When berlinite (AlPO₄) is calculated with at 0 K, r2SCAN, the largest clamped electro-optic coefficient is 0.29 pm/V, the maximum clamped electro-optic figure of merit n³r is 1.0 pm/V and the maximum clamped n³r/ε (ε along the applied field) is 0.23 pm/V.